With PBE0@PBE, we obtain for a sheet of InGaSe2 (+0.75% biaxial strain in its plane) (remark: doubtful) an electron affinity of 3.99 eV.